DFT results

Compound  Case  Theory  Remark  Result
clean Si(001)-2×1  band of the twist of SiH2 bonded to two Ge (one mode per cell) at the reacting site after the step SiH2(g) → SiH2* (at neighbouring atoms of two dimers in one row (bare Ge and bare Ge)), 2.4 nm² cell  GGA-PBEsol  the product may have lower forms  harmonic wavenumber 538 cm-1
amorphous SiO₂ slab bearing 4.1 OH per square nanometer of surface  band of the rock of CH3 bonded to N (mixed with the rock of CH3 bonded to C; the lower in wavenumber of 2 such; 4 modes per cell) at the reacting site after the step O-H* + O-Hf(NEtMe)3* → (O)2Hf(NEtMe)2* + HNEtMe (earlier: Hf(NEtMe)4 binds at O-H and loses NEtMe as HNEtMe), A_cell = 1.5 nm²  GGA-PBEsol  such values missed their lab check in r2SCAN+rVV10; one small patch, and a learned potential made the glass; the product may have lower forms  harmonic wavenumber (intensity-weighted mean) 1069 cm-1
β-Si₃N₄(0001) with 6.0 NH₂/nm² and 6.0 NH/nm²  band of the antisymmetric C-H stretch of CH3 bonded to N (the higher in wavenumber of 2 such; 3 modes per cell) at the reacting site after the step N-H* + Hf(NMe2)4 → N-Hf(NMe2)3* + HNMe2, A_cell = 1.5 nm²  r2SCAN+rVV10  such values missed their lab check in r2SCAN+rVV10; the product may have lower forms  harmonic wavenumber (intensity-weighted mean) 3063 cm-1; anharmonic wavenumber (Morse estimate) 2927 cm-1; harmonic wavenumber with D in place of H 2264 cm-1
monoclinic HfO₂  carbon replacing oxygen, charge -2, at a 4-fold site of O, C1 symmetry, local vibrational mode: the only one  PBEsol at r2SCAN's lattice  its lab check passed, but had no case like this; may lie within the host's longitudinal optical band  harmonic wavenumber 841 cm-1